Calculated properties

Na2W2O5N (space group P4/mmm)
functional: DFT-r2SCAN
mean atomic volume: 12 A^3/atom

monoclinic Pt5Ge2 (space group C2/c, #15)
functional: DFT-r2SCAN
mean atomic volume: 16 A^3/atom